r2SCAN+DMFT at 600 K with no U on the anions, paramagnetic, from the conductivity under 0.5 eV run on HfTi2N3 in P-3m1, double counting: following, bands: r2scan, kelvin: 600, wavelength: 633 finished: DMFT plasma energy from the partial conductivity sum rule with a cutoff of 0.5 eV = 7.07 eV